Calculations on Ga6P3SbAs2 (space group Pm) with DFT-PBEsol yield a CBM effective mass of 0.06 m₀.

With MS2, we obtain for Y3LuN4 (space group Pm-3m) a CBM effective mass of 0.18 m₀.

Calculations on YLuS3 (space group R32) with DFT-PBE yield a CBM effective mass of 0.93 m₀.

Calculations on a nanosheet of HfSSe (space group P2_1/m) (3 ML) with r2SCAN+D3(BJ) (remark: doubtful) yield a CBM effective mass of 0.43 m₀.

With RPBE, we obtain for HfTiSn2O8 (space group Imm2) a CBM effective mass of 0.51 m₀.

With DFT-PBEsol, we obtain for YAlF6 (space group P4/mmm) a CBM effective mass of 0.59 m₀.

With DFT-PBEsol, we obtain for ScInGa2O6 (space group R3) a CBM effective mass of 0.29 m₀.

With PBE+D3(BJ), we obtain for a sheet of Sb2S3 (space group P-3m1) (2 layers) a CBM effective mass of 0.16 m₀.

Calculations on In2GaAl2As5 (space group Cm) with DFT (LDA) yield a CBM effective mass of 0.04 m₀.

With vdW-DF-C09, we obtain for NaSc3HgSbAs3 (space group R3m) a CBM effective mass of 0.14 m₀.

Calculations on zinc-blende scandium nitride with revTPSS (remark: doubtful) yield a CBM effective mass of 0.79 m₀.

Calculations on a nanosheet of WMoS2Se2 (space group Cm) (5 ML) with DFT (LDA) (remark: doubtful) yield a CBM effective mass of 0.50 m₀.

Calculations on BiSbSe2I2 (space group Pmc21) with r2SCAN+rVV10 yield a CBM effective mass of 0.29 m₀.

Calculations on a nanosheet of 3R-molybdenum diselenide (4 ML) with DFT (LDA) yield a CBM effective mass of 0.65 m₀.

With DFT-PBEsol, we obtain for CdZn3O4 (space group Pm) (remark: doubtful: the gap is so narrow that the bands may be inverted) a CBM effective mass of 0.07 m₀.

Calculations on Y2Sc3InAl2N8 (space group Pm) with vdW-DF yield a CBM effective mass of 0.36 m₀.

Calculations on a nanosheet of Sb4Se3Te3 (space group C2/m) (1-layer) with PBE+D3(BJ) yield a CBM effective mass of 0.11 m₀.

With DFT-PBE, we obtain for KSbO3 (space group R-3) a CBM effective mass of 0.45 m₀.

Calculations on a nanosheet of BiSbSeTe2 (space group R3m) (1-layer) with optB88-vdW yield a CBM effective mass of 0.11 m₀.

With DFT-PBE, we obtain for Sc5Ga3O12 (space group R3) a CBM effective mass of 0.58 m₀.

Calculations on Sn3SiO8 (space group Immm) with DFT-r2SCAN yield a CBM effective mass of 0.25 m₀.

Calculations on a nanosheet of orthorhombic tin selenide (space group Pnma) (1-layer) with DFT (LDA) (remark: doubtful) yield a CBM effective mass of 0.11 m₀.

With DFT (LDA), we obtain for ZrGe2O6 (space group C222) a CBM effective mass of 0.88 m₀.

Calculations on Bi2Sb2S3Te2Se (space group Cm) with PBE+D3(BJ) yield a CBM effective mass of 0.16 m₀.

With r2SCAN+D3(BJ), we obtain for a nanosheet of antimony oxysulfide (Sb2OS2) (space group C2/m) (2 ML) a CBM effective mass of 0.93 m₀.

With PW91, we obtain for MgZn3Se4 (space group P-43m) a CBM effective mass of 0.11 m₀.

Calculations on Ca2SbCl (space group P3m1) with DFT-PBE yield a CBM effective mass of 0.35 m₀.

Calculations on a nanosheet of PtSnMoSe6 (space group R3) (1-layer) with rev-vdW-DF2 (remark: doubtful) yield a CBM effective mass of 1.07 m₀.

With r2SCAN+D4, we obtain for a nanosheet of triarsenic acid (H5As3O10) (space group P-1) (2 ML) a CBM effective mass of 0.63 m₀.

Calculations on a nanosheet of W2MoS3Se3 (space group Cm) (1-layer) with PBE+D3(BJ) (remark: doubtful) yield a CBM effective mass of 0.54 m₀.

With rev-vdW-DF2, we obtain for a nanosheet of SnGeS2 (space group Pmc2_1) (3 ML) a CBM effective mass of 0.64 m₀.

Calculations on a sheet of Al2In3GaTe2Se4 with DFT-PBEsol yield a CBM effective mass of 0.20 m₀.